Computed values

Compound & Symmetry & System & Functional & WF [eV] \\
\hline
(001)-oriented Co1 Fe2 surface & I4/mmm & - & DFT (r2SCAN) & 3.85 \\
(310)-oriented Au2 Sc2 Sn1 surface & P4/mbm & - & DFT (r2SCAN) & 4.13 \\
(11-20)-oriented Al2 Co2 Si1 surface & P-3m1 & non-spin-polarized & DFT (r2SCAN) & 4.83 \\
LaNiGeH & P4/nmm & (102) surface, no spin & DFT (r2SCAN) & 3.51 \\
(015)-oriented C1 Co1 Sm2 surface & Immm & - & DFT (r2SCAN) & 3.01 \\
(010)-oriented Al3 Fe3 Mn2 surface & Immm & - & DFT (r2SCAN) & 4.25 \\
(010)-oriented C1 Cr1 V3 surface & C2/m & non-spin-polarized & DFT (r2SCAN) & 4.66 \\
(111)-oriented B2 LuRh surface & - & - & DFT (r2SCAN) & 3.50 \\
(110)-oriented As2 O1 Sc4 surface & I4/mmm & - & r2SCAN+rVV10 & 2.53 \\
(103)-oriented Hf1 Re1 Ta1 surface & Imma & - & DFT (r2SCAN) & 4.03 \\
Zr5TiN6 & P63/mcm & (11-20) surface & DFT (r2SCAN) & 3.19 \\
(112)-oriented Ge1 Hf1 V1 surface & I4/mmm & - & DFT (r2SCAN) & 4.31 \\
(101)-oriented Cu1 Ge1 Zr1 surface & Pnma & - & DFT (PBEsol) & 4.49 \\
(102)-oriented Cu2 Mn1 Te3 surface & Pmmn & - & r2SCAN+rVV10 & 5.15 \\
(150)-oriented N1 Sn1 Zr3 surface & Cmcm & - & DFT (r2SCAN) & 3.46 \\
(210)-oriented Ga1 Hf1 Rh1 surface & Pnma & - & DFT (r2SCAN) & 4.17 \\
AlGeO2 & R-3m & (01-18) surface & DFT (r2SCAN) & 4.51 \\
(112)-oriented Ni1 P1 Sc1 surface & Pnma & non-spin-polarized & DFT (PBEsol) & 3.94 \\
(10-1)-oriented Ni1 W1 surface & P2$_1$/m & non-spin-polarized & DFT (r2SCAN) & 4.30 \\
FeCo2 & P4/mmm & (102) surface & RPBE & 4.34 \\
(041)-oriented Ag3 Ba3 Cd2 surface & Cmcm & - & DFT (r2SCAN) & 2.38 \\
(0001)-oriented La1 Rh3 surface & P6$_3$/mmc & - & DFT (r2SCAN) & 2.56 \\
(301)-oriented Cd1 Pt8 surface & I4/mmm & - & DFT (r2SCAN) & 5.44 \\
(120)-oriented Pb1 Sb1 Tl2 surface & Pbcm & - & r2SCAN+rVV10 & 3.94 \\